Simulation summary

BEEF-vdW on rev-vdW-DF2 geometries gives an ordered monolayer of the amine C6H7N (R-NH2 → RNH2*, R = phenyl) on bare tetragonal SrTiO3(001), TiO2-ended (3.3 molecules/nm², 1 per cell) (remark: not checked against measurements) an average reaction energy per adsorbate (uncoated surface and gas as reference, negative = favourable) of -0.93 eV. r2SCAN+rVV10 on rev-vdW-DF2 geometries predicts that an ordered monolayer of the carboxylic acid C13H26O2 (R-COOH → RCOO* + ½ H2, R = dodecyl) on bare Re(0001) (3.81 molecules per nm², 1 per cell) (remark: not checked against measurements) has an average reaction energy per adsorbate (uncoated surface and gas as reference, negative = favourable) of -2.54 eV and a WF of the uncoated surface of 5.18 eV. r2SCAN+rVV10 on rev-vdW-DF2 geometries gives an ordered monolayer of the phosphonic acid C18H39O3P (R-PO(OH)2 → RPO3H* + ½ H2, R = octadecyl) on bare W(110) surface (4.72 molecules/nm², 1 per cell) (remark: not checked against measurements) an average reaction energy per adsorbate (uncoated surface and gas as reference, negative = favourable) of -4.54 eV and a WF of the uncoated surface of 5.02 eV. optB88-vdW on rev-vdW-DF2 geometries gives an ordered monolayer of the carboxylic acid C12H25NO2 (R-COOH → RCOO* + ½ H2, R = 11-aminoundecyl) on bare Rh(111) surface (4.6 molecules/nm², 2 per cell) (remark: not checked against measurements) an average reaction energy per adsorbate (uncoated surface and gas as reference, negative = favourable) of -2.28 eV.